First-principles data

| formula | theory | remark | result |
|---|---|---|---|
| Zn(0001) bonded to TiO2-terminated BaTiO3(001) | r2SCAN+rVV10 | this method failed a lab check: a work of adhesion's change between two substrates | interface separation energy 0.740 J/m^2; W_adh (upper limit 2 × metal surface energy) 0.741 J/m^2 |
| I4/m Ti5Te4(110)/Cmcm ZrSi2(001) junction | r2SCAN+rVV10 | - | work of separation per unit area 1.32 J/m^2; shortest interatomic distance across the interface 2.47 Å; contact potential difference Φ(Ti5Te4) − Φ(ZrSi2) -0.598 eV |